Computed values

crystal	space group	method	static dielectric constant κ
PtP2I2	P21/c	r2SCAN+rVV10	8.9
triclinic Lu<sub>3</sub>Al<sub>2</sub>F<sub>15</sub>	P-1, No. 2	r²SCAN	6.1
trigonal KLiSiF<sub>6</sub>	P312, No. 149	r2SCAN+rVV10	4.4
α-Na3PO4	P-421c	r²SCAN	6.8